Calculated properties

Compound & System & Theory & Remark & Result \\
\hline
conversion of AlF* + H* to Al* + HF* over the rhodium (100) surface & - & harmonic transition-state theory on r²SCAN+rVV10//rev-vdW-DF2 & the same calculation in rev-vdW-DF2 missed its lab check on barriers; no saddle was found on the path & log10(k_f/s⁻¹) at 200 °C, per site at unit coverages -10.5; log10(k_f/s⁻¹) at 300 °C, per site at unit coverages -6.0; log10(k_f/s⁻¹) at 400 °C, per site at unit coverages -2.9 \\
a-Ga-Zn-O (cation ratio Ga:Zn = 1:5) & Zn atom (bonded to 4 O; 2.58 Å from the defect) at an O vacancy holding two H (charge +2; as one H on metal and a hydroxyl; the missing O was bonded to 2 Ga and 1 Zn; nearest metals Ga at 1.7 Å, Zn at 2.0 Å, Ga at 2.9 Å, Zn at 3.0 Å and Ga at 3.3 Å) & LAK on r²SCAN geometries & such values missed their lab check; a learned potential made the glass & C_Q (e²qQ/h) of ⁶⁷Zn 17.0 MHz \\
the gas-phase protolysis W(CH3)6 + HCOOH → W(HCOO)(CH3)5 + CH4 & - & PBE0-D3(BJ)//ωB97X-D3(BJ) & the same calculation in ωB97M-V missed its lab check on transition metals' reaction enthalpies & ΔH_r(T = 298 K) -138.8 kJ mol⁻¹ \\
GaN with SiO2 films on its polar faces & added F atom (bonded to 1 Si at 1.68 Å and 1 Ga at 2.12 Å with an angle of 118°; 1.0 Å into the amorphous SiO2 from the interface at the Ga face (0001) of GaN) at an O vacancy with added F (charge +1; 1.0 Å into the amorphous SiO2 from the interface at the Ga face (0001) of GaN) in a stack & HSE06 ΔSCF & atoms' shifts narrowly missed their lab check; one small model of the interface & F 1s line position on the binding-energy scale (GaN VBM at zero, calibrated to one measured line) 685.15 eV \\